{"formula": "K4F3Br", "sg": "Pmmm", "xc": "vdW-DF-cx", "remark": "doubtful", "directionally averaged hole effective mass (harmonic mean) [mₑ]": 1.473}
{"formula": "ScCuS2", "sg": "R-3m, #166", "xc": "DFT (LDA)", "directionally averaged hole effective mass (harmonic mean) [mₑ]": 0.460}
{"formula": "powellite (calcium molybdate)", "case": "+1.6% (100) biaxial strain, out-of-plane dimension fixed", "xc": "DFT (PBEsol)", "directionally averaged hole effective mass (harmonic mean) [mₑ]": 2.158, "strain energy [meV atom⁻¹]": 3.001, "⟨σ∥⟩ (tension positive) [GPa]": 2.724}
{"formula": "Ca6HfS8", "sg": "Fm-3m, #225", "xc": "DFT (PBEsol)", "directionally averaged hole effective mass (harmonic mean) [mₑ]": 0.601, "polycrystalline shear modulus in the Voigt-Reuss-Hill approximation [GPa]": 36.61, "VRH Young's modulus [GPa]": 89.90, "second-order elastic constant C11 [GPa]": 119.9, "second-order elastic constant C12 [GPa]": 22.58}
{"formula": "AlB2N3", "sg": "Cm", "case": "at 4.5 GPa", "xc": "rev-vdW-DF2", "remark": "doubtful", "directionally averaged hole effective mass (harmonic mean) [mₑ]": 1.096}
{"formula": "C20H24N4O10", "sg": "P-1, #2", "xc": "r²SCAN+rVV10", "remark": "doubtful", "directionally averaged hole effective mass (harmonic mean) [mₑ]": 4.094}
{"formula": "InAlSe2", "sg": "C2/c, #15", "xc": "MGGAC", "remark": "doubtful: the gap is so narrow that the bands may be inverted", "directionally averaged hole effective mass (harmonic mean) [mₑ]": 0.374}
{"formula": "Zn4S2SeTe", "sg": "P3m1, #156", "case": "+2% uniaxial deformation along [0001], cell otherwise fixed", "xc": "GLLB-SC", "directionally averaged hole effective mass (harmonic mean) [mₑ]": 0.303}
{"formula": "Al4GaP5", "sg": "I-4, #82", "case": "in the Al4GaAs5 lattice", "xc": "mBJ", "directionally averaged hole effective mass (harmonic mean) [mₑ]": 0.369}
{"formula": "C4H5N3O2", "sg": "P1, #1", "case": "+1% [010] uniaxial strain", "xc": "r²SCAN+D3(BJ)", "directionally averaged hole effective mass (harmonic mean) [mₑ]": 1.671, "strain energy [meV atom⁻¹]": 0.090, "σ (uniaxial, tension positive) [GPa]": 0.358}
{"formula": "CdZn5S4Te2", "sg": "R3, #146", "xc": "DFT (PBEsol)", "directionally averaged hole effective mass (harmonic mean) [mₑ]": 0.305, "polycrystalline shear modulus in the Voigt-Reuss-Hill approximation [GPa]": 26.57, "VRH Young's modulus [GPa]": 70.03, "second-order elastic constant C11 [GPa]": 102.1, "second-order elastic constant C12 [GPa]": 48.51}
{"formula": "RbKSnCl6", "sg": "I-4, #82", "xc": "DFT (r2SCAN)", "remark": "doubtful", "directionally averaged hole effective mass (harmonic mean) [mₑ]": 2.140}
{"formula": "Mg2YAsO6", "sg": "R3, #146", "xc": "hybrid DFT (HSE06)", "remark": "doubtful: two programs disagree under PBEsol", "directionally averaged hole effective mass (harmonic mean) [mₑ]": 3.842}
{"formula": "Cu2GaAlO4", "sg": "P-3m1, #164", "xc": "LDA+U", "remark": "doubtful", "directionally averaged hole effective mass (harmonic mean) [mₑ]": 2.537}
{"formula": "SnS2", "case": "sheet, +2.4% biaxial strain in its plane", "xc": "GLLB-SC", "directionally averaged hole effective mass (harmonic mean) [mₑ]": 0.561}
{"formula": "Cd4SSe3", "sg": "Pmm2", "xc": "BLYP+D3(BJ)", "directionally averaged hole effective mass (harmonic mean) [mₑ]": 0.207, "polycrystalline shear modulus in the Voigt-Reuss-Hill approximation [GPa]": 11.10, "VRH Young's modulus [GPa]": 31.29, "ν (Hill average)": 0.409, "longitudinal wave velocity of the polycrystalline aggregate [km s⁻¹]": 3.638}